Simulation summary

HSE06 hybrid DFT gives InAlGa₂O₆ in R3 (remark: doubtful: it includes the strain energy of another functional's geometry) an energy relative to the composition-weighted average of InAl₃O₆ and InGa₃O₆ in their R3 forms of 1.788 meV per atom.